Calculated properties

Calculations on substitutional lanthanum on the hafnium site next to substitutional niobium on the hafnium site in monoclinic hafnium oxide (space group P2₁/c) (charge state -1, total spin 1/2, approximate point group C1) with HSE06 yield a summed spin population Σρ(Hf) of 0.04 electrons, a summed spin population Σρ(La) of 0.00 electrons, a summed spin population Σρ(Nb) of 0.76 electrons and a summed spin population Σρ(O) of 0.20 electrons.